At the r2SCAN level, Nb₈Rh(0001) [R3̄, no. 148] shows an electron work function of 3.60 eV. According to r2SCAN, PbZr₂O₂(105) [I4/mmm, no. 139] has an electron work function of 4.10 eV.